First-principles data

Formula; System; Method; Remark; Result
TiN(100) (clean surface); "reaction [C3H3N2]* + Ru(tmm)(CO)3 → [C3H3N2]Ru(tmm)(CO)2* + CO (Ru(tmm)(CO)3 = tricarbonyl(trimethylenemethane)ruthenium) at a full inhibitor layer of imidazole (bound by imidazole → C3H3N2* + ½ H2; 3.9 per nm²), simulation cell cross-section 1.78 nm²"; optB88-vdW//r²SCAN+rVV10; "not checked against measurements; a higher saddle may lie on the way; from a constrained structure, not a true saddle; its electronic state is in doubt; other bonds change too; the top may be a constrained point on the way into the layer"; transition-state energy (relative to the separated reactants) 0.70 eV
amorphous SiO₂ with 4.1 OH per 100 Å² of surface; "reaction Ru(tmm)(CO)3 → Ru(tmm)(CO)2* + CO (Ru(tmm)(CO)3 = tricarbonyl(trimethylenemethane)ruthenium) at a full inhibitor layer of 1,3-diisopropylimidazol-2-ylidene (bound by IiPr + H* → C9H17N2*; 0.7 per nm²), at a gas pressure of 10 Pa, in a 1.45 nm² simulation cell"; transition-state theory on r²SCAN+rVV10; "not checked against measurements; an unconfirmed saddle; one patch of a glass that a learned potential made; the slab has a lower form; with estimated vibrations"; "log10 of the net rate per site in s⁻¹, ignoring competing reactions (150 °C) -14.9; log10 of the net rate per site in s⁻¹, ignoring competing reactions (250 °C) -12.4; log10 of the net rate per site in s⁻¹, ignoring competing reactions (350 °C) -10.6"
amorphous HfO2 with 6.7 OH per nm²; "(cyclopentadienyl)tris(dimethylamido)zirconium adsorbed on a full inhibitor layer of aniline (bound by aniline + OH* → C6H6N* + H2O; 4.2 per nm²), 1.19 nm² cell"; transition-state theory on rev-vdW-DF2//r²SCAN+rVV10; "not checked against measurements; one patch of a glass that a learned potential made; with estimated vibrations"; log10 of the rate constant of molecular desorption in s⁻¹ (150 °C) 12.5